Calculated properties

A surface Hf atom (bonded to 6 O, and to F of the adsorbate; 1.2 Å below the adsorbate-free surface's top heavy atom) beside intact adsorbed SiF4 on hydroxylated (001) face of monoclinic-phase HfO2 bearing 7.6 bridging OH groups per square nanometer (adsorbed at a surface density of 0.95 × 10¹⁴ per cm²) was studied in HSE06 ΔSCF on r2SCAN+rVV10 geometries (remark: its lab check passed, but had no case like this; less sure for a transition metal in a compound), where its Hf 4f7/2 core-level shift with respect to the substrate line equals 0.39 eV.